Compound	Symmetry	Method	Remark	top zone-centre optical mode [1/cm]
Hf2ZrMoN4	Pmmm	PBEsol	without LO-TO splitting	547